r2SCAN gives Ti2ZnAl2Ga in P2/m a mean distance from Ga to its 12 nearest neighbours of 2.784 Å. MS-PBEl gives Mg4Rh5Zn in P4/mmm, no. 123 (remark: doubtful: it includes the strain energy of another functional's geometry) a formation energy of -0.4 eV per atom. PBEsol gives La2HfZrPt2 in Ibam, no. 72 a bulk modulus of 96 GPa. vdW-DF-cx gives a neutral Co-on-Ni antisite in Co2NiAl3 in P3m1 (54-atom cell, from the pure elements) (remark: doubtful: it includes the strain energy of another functional's geometry) a formation energy of 0.3 eV. HSE06 gives InAl2P2Sb (010) in Imm2, no. 44 (12.4 Å thick layer) an electron affinity of 4.1 eV. LDA gives ZrV2Ga4 (101) in I4/mmm, no. 139 (8.0 Å thick layer) (remark: doubtful: it includes the strain energy of another functional's geometry) a surface energy of 1.9 J/m². r2SCAN predicts that BaCaGa (101) in P4/nmm, no. 129 (17.2 Å thick layer) has a surface energy of 0.5 J/m². PBEsol gives NbVAu10 in C2/m, no. 12 (remark: not the ground state) a magnetic moment of 0.1 μB per atom. SevenNet-l3i5 (machine-learned potential) predicts that Ir2Cu2S3O3 in Cm, no. 8 has a shear modulus (Hill average) of 17.33 GPa, a Young's modulus (Hill average) of 48.19 GPa, a highest zone-centre vibration of the computed cell of 569.3 cm⁻¹, a Poisson's ratio (Hill average) of 0.390, a longitudinal speed of sound in a polycrystal of 3.674 km/s and a transverse speed of sound in a polycrystal of 1.560 km/s. r2SCAN+SOC predicts that CaRhSi (101) in P4/nmm, no. 129 (14.0 Å thick layer) has a computed band gap of 0.0 eV. PBEsol gives neutral interstitial lutetium (Lu(i)) in Lu4Rh7Ge6 in Im-3m, no. 229 (34-site supercell) a density of states within about 0.4 eV of the Fermi level of 0.353 states/eV per atom. HSE06 predicts that tin-site gallium (GaSn) (site 3 of 4) in MgLa2Sn9 in P4/mmm, no. 123 (1 out of 18) has a density of states within about 0.4 eV of the Fermi level of 0.425 states/eV per atom.